| Formula | Symmetry | Theory | Calculated bandgap energy [eV] |
|---|---|---|---|
| SiCl$_{4}$ | I$\bar{4}$3m | RS-DDH | 9.83 |